DFT results

[PBEsol] Al₂GaBN₄ in P3m1: heat of formation = -1.0 eV per atom
[PBEsol] SnHfSr₂O₆ in I4/m: heat of formation = -2.9 eV per atom